| crystal | system | method | remark | result |
|---|---|---|---|---|
| interstitial O2 in a-InGaZnO4 (cooling rate 3 K/ps) | at the edge of a void, where it stays an S = 1 O2 molecule at net charge 0, neither O attached to a metal, electron chemical potential at the CBM, O2 gas reservoir | DD-PBE0 | a learned potential made the glass; not checked against measurements, and a related check on crystals missed; without dispersion; one site in one model | formation energy of the defect in the 0 charge state 1.12 eV |
| SiCl2N(CH3)2 on Si-terminated C54-TiSi2(111) | - | r²SCAN+rVV10//rev-vdW-DF2 | the same calculation in rev-vdW-DF2 missed its lab check | formation energy relative to CH4(g), NH3(g), SiH4(g), HCl(g) and H2(g) -1.39 eV |
| Al(acac)I adsorbed on Al/Ir-terminated IrAl(110) | acac: acetylacetonate | r²SCAN+rVV10//rev-vdW-DF2 | the same calculation in rev-vdW-DF2 missed its lab check | formation energy w.r.t. Al(s) + CH4(g) + H2O(g) + HI(g) + H2(g) 0.29 eV |
| Ru adatom on the (11-20) surface of hcp Ru | larger supercell (160 sites), unreconstructed surface | PBEsol | not checked against measurements; uses lower magnetic states in which it wasn't relaxed; this ideal face wouldn't be stable in equilibrium | E_f (relative to bulk) 0.19 eV |
| Rh(PF3)4 adsorbed on RhSi(011) (MnP type, b < a < c setting) with Si termination | - | RPBE//rev-vdW-DF2 | the same calculation in rev-vdW-DF2 missed its lab check; some starts fell apart, so it may be short-lived | formation energy ΔE_f with respect to solid rhodium and gaseous HF, PH3 and H2 -4.67 eV |
| interstitial O in amorphous In-Ga-Zn oxide (In:Ga:Zn = 1:4:1) | at a site where it rests at charge 0 as a peroxide ion, with O bonded to Ga at 1.85 Å, and O bonded to Ga at 1.87 Å, Ga at 2.26 Å, Fermi level at the conduction band minimum, against ½O2 | r2SCAN | a learned potential made the glass; not checked against measurements, and a related check on crystals missed; one site in one model; includes a lasting rearrangement of the glass | formation energy of the defect in the -2 charge state -1.75 eV |
| W(C2H5)F2/W(110) adsorption system | - | r²SCAN+rVV10//rev-vdW-DF2 | the same calculation in rev-vdW-DF2 missed its lab check | formation energy ΔE_f with respect to solid tungsten and gaseous CH4, HF and H2 -1.43 eV |
| CoCl adsorbed on Si-terminated CoSi2(111) | - | rev-vdW-DF2 | this method missed its lab check | formation energy, ΔE_form, using solid Co, HCl gas and H2 gas as references -1.17 eV |
| AlH2Cp adsorbed on Al-terminated Al3Ti(110) | - | rev-vdW-DF2 | this method missed its lab check | formation energy (against AlH2Cp(g)) -2.25 eV; formation energy, ΔE_form, using solid Al, CH4 gas and H2 gas as references 4.33 eV |
| cyclo[CCHCHCHCH] adsorbed on N-terminated ε-TaN(10-11) | - | rev-vdW-DF2 | this method missed its lab check | formation energy relative to CH4(g) and H2(g) 3.84 eV |
| RhCl(CO) adsorbed on Rh(211) | - | r²SCAN+rVV10//rev-vdW-DF2 | the same calculation in rev-vdW-DF2 missed its lab check; the slab's lower magnetic state isn't used | formation energy w.r.t. Rh(s) + CH4(g) + H2O(g) + HCl(g) + H2(g) -0.54 eV |
| SiCl3 adsorbed on Mo(110) | - | rev-vdW-DF2 | this method missed its lab check; some starts fell apart, so it may be short-lived | formation energy w.r.t. HCl(g) + SiH4(g) + H2(g) -4.47 eV |